DFT results

HSE06 (relaxed in HSE06) run on interstitial H in amorphous SnO2 (remark: a learned potential made the glass; not checked against measurements; the RPA puts such levels lower in energy) finished: standard deviation over samples of the transition level (+1/-1, between each charge's most stable site, counting only the hydride at -1) = 0.08 eV
HISS run on missing oxygen atom in amorphous In-Ga oxide with an In-to-Ga atomic ratio of 1:1 (remark: a learned potential made the glass; not checked against measurements) finished: standard deviation over samples of the transition level (+2/0, between each charge's most stable site) = 0.16 eV
DD-PBE0 run on oxygen vacancy in amorphous In–Ga–Zn–O (In:Ga:Zn = 2:1:2) (remark: a learned potential made the glass; not checked against measurements) finished: standard deviation over samples of the transition level (+2/0, between each charge's most stable site) = 0.17 eV